Q: What does RPBE//rev-vdW-DF2 give for the elementary step H2* → 2H* on Mo(110) with a F precoverage of 7.1 × 10¹⁴ atoms/cm² (1.12 nm² cell) (remark: the saddle has no imaginary mode on a rigid slab; the saddle is mainly another motion than the bond's breaking)?
A: The reverse barrier height, Eb,rev, from products at infinite separation on the surface is 0.90 eV, the energy of the activated complex relative to the reactant in the gas phase is 0.31 eV and the ΔΔE_TS (covered − clean, each vs. gas phase) is 0.45 eV.